{"compound": "amorphous InGaZnO4 of low density (5.53 g/cm³)", "system": "11 O atoms (those within 4 Å of the defect) at an O vacancy holding one H (charge -1; as H on metal; the missing O was bonded to 1 In, 1 Ga and 2 Zn; nearest metals Ga at 1.9 Å, Zn at 2.0 Å, In at 2.2 Å, Zn at 2.7 Å and Ga at 3.5 Å)", "method": "DFT (r2SCAN)", "remark": "not checked against measurements; a learned potential made the glass; it may ionize in a larger cell; metals trap two of the electrons, and in HSE06 such forms are almost never as stable as charge +1; without the cell's charged background, about 0.2 eV higher per unit of positive charge", "average initial-state O 1s BE shift vs. the same atoms in the defect-free cell [eV]": -0.01}